Simulation summary

Task: estimate the r²SCAN (VASP) result for S solute atom at an P lattice site, coherent TB on (111), in InP (indium monophosphide) (F$\bar{4}$3m) (a rotation twin, charge +1) (remark: not checked against measurements; uncertain by about 0.005 eV from the potential step across the fault).
Answer: dopant segregation energy at the site closest to the fault plane, taken from the side of the polar fault with the lower dopant energy, negative values meaning segregation is favored -0.011 eV

Task: estimate the HSE06 on r²SCAN geometries (VASP) result for Al_In at the (111) intrinsic stacking fault in InSb (indium monoantimonide) (F$\bar{4}$3m) (charge 0) (remark: not checked against measurements).
Answer: ΔE$_{seg}$ (site adjacent to the fault plane, nearest position, negative = segregation favored) 0.012 eV and segregation energy at the lowest-energy site near the fault (negative = bound) 0.002 eV

Q: What does r²SCAN give for Hg_Cd at the (111) intrinsic stacking fault in CdTe (cadmium(II) telluride) (F$\bar{4}$3m) (charge 0) (remark: not checked against measurements)?
A: The ΔE$_{seg}$ (site adjacent to the fault plane, nearest position, negative = segregation favored) is 0.005 eV, the segregation energy at the lowest-energy site near the fault (negative = bound) is 0.002 eV and the Δγ per 1% of sites (dilute random solution estimate) is 0.1 mJ/m².

Task: estimate the BEEF-vdW on rescaled rev-vdW-DF2 geometries result for substitutional Br at the Si site 1.4 Å below the Si-terminated (011) surface of MnP-type RhSi (axes b < a < c) (remark: the same calculation in rev-vdW-DF2 missed its lab check on pure metals; metastable, as the impurity lies over 1 eV lower away from the site; reference state: a whole plane shifted sideways, so it may depend on the slab's size).
Answer: seg. energy (ref. like site at depth 4.2 Å, negative favors this site) -0.26 eV

Task: estimate the RPBE on r²SCAN geometries result for N in an interstitial site at the intrinsic (111) stacking fault in Ir (iridium) (Fm$\bar{3}$m) (remark: not checked against measurements).
Answer: ΔE$_{seg}$, most favourable site in the fault, negative values favouring segregation -0.060 eV

Q: What does RPBE on r²SCAN geometries give for Zr_Cu at the (111) extrinsic stacking fault in Cu (copper) (Fm$\bar{3}$m) (remark: not checked against measurements)?
A: The ΔE$_{seg}$ (site adjacent to the fault plane, nearest position, negative = segregation favored) is -0.047 eV.

Task: estimate the HSE06 on r²SCAN geometries (VASP) result for Tl_C at the (111) intrinsic stacking fault in C (carbon) (Fd$\bar{3}$m) (charge -1) (remark: not checked against measurements).
Answer: ΔE$_{seg}$ (site adjacent to the fault plane, nearest position, negative = segregation favored) -1.070 eV

Task: estimate the PBEsol on rescaled r²SCAN geometries (VASP) result for O interstitial at the (111) coherent twin boundary in Si (elemental silicon) (Fd$\bar{3}$m) (charge 0) (remark: not checked against measurements).
Answer: ΔE$_{seg}$, most favourable site in the fault, negative values favouring segregation 0.012 eV

Q: What does r²SCAN give for substitutional Ge on the Ti site at a stacking fault on the (001) plane in TiSi$_{2}$ (titanium disilicide) (Fddd) (with a shift of 1/4[110], axes b < a < c) (remark: not checked against measurements)?
A: The ΔE$_{seg}$ (site adjacent to the fault plane, nearest position, negative = segregation favored) is -0.295 eV and the segregation energy at the lowest-energy site near the fault (negative = bound) is -0.296 eV.

Q: What does r²SCAN give for substitutional Se on the Au site at the maximum of the generalized stacking fault energy (GSFE) curve for 1/6[11$\bar{2}$] slip on the (111) plane in Au (gold) (Fm$\bar{3}$m) (remark: not checked against measurements)?
A: The ΔE$_{seg}$ (site adjacent to the fault plane, nearest position, negative = segregation favored) is -0.123 eV and the Δγ per 1% of sites (dilute random solution estimate) is -4.6 mJ/m².

Q: What does PBEsol on rescaled r²SCAN geometries (VASP) give for Ge on Sb's site at the intrinsic stacking fault on (111) in AlSb (F-43m) (charge -1) (remark: not checked against measurements; uncertain by about 0.005 eV from the potential step across the fault)?
A: The dopant segregation energy at the site closest to the fault plane, taken from the side of the polar fault with the lower dopant energy, negative values meaning segregation is favored is 0.031 eV and the minimum segregation energy over sites near the planar fault, for the side of the polar fault on which the defect has the lower energy, negative if bound to the fault is 0.010 eV.

Q: What does r²SCAN (VASP) give for Ti_Ga at the (111) intrinsic stacking fault in GaAs (gallium monoarsenide) (F$\bar{4}$3m) (charge +1) (remark: not checked against measurements; uncertain by about 0.005 eV from the potential step across the fault)?
A: The dopant segregation energy at the site closest to the fault plane, taken from the side of the polar fault with the lower dopant energy, negative values meaning segregation is favored is -0.106 eV.

Q: What does r²SCAN give for substitutional Sn on the As sublattice at an anti-phase boundary on (110) in InAs (indium monoarsenide) (F$\bar{4}$3m) (after sliding sideways from the ideal structure, charge -1) (remark: not checked against measurements; the reference site may not be converged)?
A: The ΔE$_{seg}$ (site adjacent to the fault plane, nearest position, negative = segregation favored) is -0.561 eV.

Q: What does BEEF-vdW on rescaled rev-vdW-DF2 geometries give for W in place of one N atom in the top plane of the N-terminated ε-TaN(10-11) surface (W relaxes off the site) (remark: the same calculation in rev-vdW-DF2 missed its lab check on pure metals; reference state: metastable, as a structure with a displaced host atom lies over 1 eV lower)?
A: The seg. energy (ref. like site at depth 4.8 Å, negative favors this site) is -5.09 eV.

Q: What does PBEsol on r²SCAN geometries give for Zr_Ga at the (111) intrinsic stacking fault in GaN (gallium mononitride) (F$\bar{4}$3m) (charge +1) (remark: not checked against measurements)?
A: The dopant segregation energy at the site closest to the fault plane, taken from the side of the polar fault with the lower dopant energy, negative values meaning segregation is favored is -0.036 eV and the minimum segregation energy over sites near the planar fault, for the side of the polar fault on which the defect has the lower energy, negative if bound to the fault is -0.089 eV.

Task: estimate the PBEsol on r²SCAN geometries result for Se on Zr's site at the I2 stacking fault on (0001) in Zr (P63/mmc) (remark: not checked against measurements).
Answer: ΔE$_{seg}$ (site adjacent to the fault plane, nearest position, negative = segregation favored) -0.459 eV

Task: estimate the r²SCAN result for substitutional P on the Ru site at the maximum of the generalized stacking fault energy (GSFE) curve for 1/3[$\bar{1}$2$\bar{1}$0] slip on the (10$\bar{1}$0) plane in Ru (elemental ruthenium) (P6$_{3}$/mmc) (remark: not checked against measurements; the reference site may not be converged).
Answer: ΔE$_{seg}$ (site adjacent to the fault plane, nearest position, negative = segregation favored) -0.616 eV and segregation energy at the lowest-energy site near the fault (negative = bound) -0.978 eV

Q: What does PBEsol on r²SCAN geometries give for Ga_Al at the (0001) I1 stacking fault in AlN (aluminium nitride) (P6$_{3}$mc) (charge 0) (remark: not checked against measurements)?
A: The ΔE$_{seg}$ (site adjacent to the fault plane, nearest position, negative = segregation favored) is -0.021 eV and the segregation energy at the lowest-energy site near the fault (negative = bound) is -0.055 eV.

Q: What does HSE06 on r²SCAN geometries give for Bi_Sb at the (111) intrinsic stacking fault in GaSb (gallium(III) antimonide) (F$\bar{4}$3m) (charge 0) (remark: not checked against measurements)?
A: The ΔE$_{seg}$ (site adjacent to the fault plane, nearest position, negative = segregation favored) is -0.004 eV and the segregation energy at the lowest-energy site near the fault (negative = bound) is -0.007 eV.

Q: What does BEEF-vdW on rescaled rev-vdW-DF2 geometries give for Co/Si-terminated CoSi(100) with one Si atom 3.0 Å below the surface replaced by N (N relaxes off the site) (remark: the same calculation in rev-vdW-DF2 missed its lab check on pure metals; run without spin, though it may be magnetic)?
A: The seg. energy (ref. like site at depth 4.4 Å, negative favors this site) is -0.32 eV.

Task: estimate the r²SCAN (VASP) result for interstitial Li at the (5,3) triple Shockley stacking fault on the (0001) plane of SiC (carborundum) (P6$_{3}$mc) (4H polytype, Zhdanov numbers counted towards the Si face, charge +1) (remark: not checked against measurements; uncertain by about 0.01 eV from the potential step across the fault).
Answer: ΔE$_{seg}$ (most stable site in or adjacent to the polar fault vs. the side where the guest is lower in energy, < 0 if bound) 0.066 eV

Q: What does rev-vdW-DF2 give for B in place of one Si atom 0.4 Å below the Sc-terminated ScSi(010) surface (axes c < a < b) (remark: this method missed its lab check on pure metals; run without spin, though it may be magnetic; reference state: run without spin, though it may be magnetic)?
A: The seg. energy (ref. like site at depth 5.4 Å, negative favors this site) is -0.07 eV.

Task: estimate the rev-vdW-DF2 result for S in place of one Ir atom 0.8 Å below the Si-terminated IrSi(011) surface (axes b < a < c, S relaxes off the site) (remark: this method missed its lab check on pure metals; reference state: a whole plane shifted sideways, so it may depend on the slab's size).
Answer: seg. energy (ref. like site at depth 3.5 Å, negative favors this site) -1.66 eV

Q: What does PBEsol on r²SCAN geometries give for substitutional Si on the Rh site at the maximum of the generalized stacking fault energy (GSFE) curve for 1/6[11$\bar{2}$] slip on the (111) plane in Rh (elemental rhodium) (Fm$\bar{3}$m) (remark: not checked against measurements)?
A: The ΔE$_{seg}$ (site adjacent to the fault plane, nearest position, negative = segregation favored) is -0.146 eV.

Q: What does RPBE on r²SCAN geometries give for Ag on Pt's site at the top of the slip by 1/6[11-2] on (111) in Pt (Fm-3m) (remark: not checked against measurements)?
A: The ΔE$_{seg}$ (site adjacent to the fault plane, nearest position, negative = segregation favored) is -0.066 eV.

Task: estimate the r²SCAN result for the Nb vacancy at the coherent twin boundary on (112) in Nb (Im-3m) (after sliding sideways from the ideal structure) (remark: not checked against measurements).
Answer: ΔE$_{seg}$ (site adjacent to the fault plane, nearest position, negative = segregation favored) -0.117 eV and segregation energy at the lowest-energy site near the fault (negative = bound) -0.326 eV

Task: estimate the PBEsol on r²SCAN geometries result for Mn_In at the (0001) I1 stacking fault in InN (indium mononitride) (P6$_{3}$mc) (charge -1) (remark: not checked against measurements; the charge may not stay on the guest).
Answer: dopant segregation energy at the site closest to the fault plane, taken from the side of the polar fault with the lower dopant energy, negative values meaning segregation is favored 0.068 eV and minimum segregation energy over sites near the planar fault, for the side of the polar fault on which the defect has the lower energy, negative if bound to the fault 0.004 eV

Q: What does RPBE on r²SCAN geometries give for substitutional Zr on the Al sublattice at an anti-phase boundary on (110) in NiAl (nickel monoaluminide) (Pm$\bar{3}$m) (with a shift of 1/2[1-11], after sliding sideways from the ideal structure) (remark: not checked against measurements)?
A: The ΔE$_{seg}$ (site adjacent to the fault plane, nearest position, negative = segregation favored) is -0.232 eV.

Q: What does r²SCAN give for substitutional Mo on the Ir sublattice at an anti-phase boundary on (110) in IrAl (Pm$\bar{3}$m) (with a shift of 1/2[1-11], after sliding sideways from the ideal structure) (remark: not checked against measurements; the reference site may not be converged; the guest's magnetic state differs between sites)?
A: The ΔE$_{seg}$ (site adjacent to the fault plane, nearest position, negative = segregation favored) is 0.525 eV.

Q: What does PBEsol on r²SCAN geometries give for substitutional Cl on the N site at the maximum of the generalized stacking fault energy (GSFE) curve for 1/2[1$\bar{1}$0] slip on the (110) plane in TiN (titanium(III) nitride) (Fm$\bar{3}$m) (remark: not checked against measurements)?
A: The ΔE$_{seg}$ (site adjacent to the fault plane, nearest position, negative = segregation favored) is -0.962 eV.

Q: What does PBEsol on r²SCAN geometries give for I on S's site at the intrinsic stacking fault on (111) in ZnS (F-43m) (charge +1) (remark: not checked against measurements)?
A: The dopant segregation energy at the site closest to the fault plane, taken from the side of the polar fault with the lower dopant energy, negative values meaning segregation is favored is -0.003 eV and the minimum segregation energy over sites near the planar fault, for the side of the polar fault on which the defect has the lower energy, negative if bound to the fault is -0.015 eV.

Task: estimate the RPBE on r²SCAN geometries result for Ge_Sc at the (111) SISF in Al$_{3}$Sc (scandium trialuminide) (Pm$\bar{3}$m) (with a shift of 1/3[-1-12]) (remark: not checked against measurements).
Answer: ΔE$_{seg}$ (site adjacent to the fault plane, nearest position, negative = segregation favored) -0.347 eV